Simulation summary

Compound; Case; Functional; Length of the newly formed V-O bond in the product [Å]; Length of the newly formed H-O bond in the product [Å]
SiO2(101) surface (α-cristobalite) bearing 4.9 OH/nm² as single silanols; "reaction O-VCl3* + H2O → O-VCl2(OH)* + HCl (co-reactant's ligand exchange; following O-H* + VCl4 → O-VCl3* + HCl; the grafted V is bonded to one O and one OH of the surface), 1.63 nm² cell"; r²SCAN+rVV10; 1.76; 0.97